Computed values

Crystal & Symmetry & Functional & E$_{rel}$ (reference: R-3m ordering, 25% unlike pairs) [meV per atom] \\
\hline
SnGeSeTe & R3m & PET-MAD-S 1.6 (machine-learned potential) & -25.65 \\